Simulation summary

## Ag4SnSb in P4mm
DFT-r2SCAN results
remark: without LO-TO splitting
highest zone-center phonon: 142 cm-1